Task: estimate the GGA-PBEsol result for Si3Ge2C3 (Fmm2).
Answer: bulk modulus 157 GPa

When bulk KI (rocksalt, Fm-3m) is measured, the band gap is 6.0 eV.
Q: What does SCAN give for the KI (001) surface (Fm-3m) (7.0 Å thick film)?
A: The calculated band gap is 4.77 eV.

Task: estimate the GGA-PBEsol result for the TiNbCN (11-20) surface (P3m1) (5.9 Å thick film).
Answer: work function 3.71 eV

Q: What does PET-OMat-S (machine-learned potential) give for a two-dimensional structure of In5GaTe5Se?
A: The energy of formation is -0.37 eV per atom.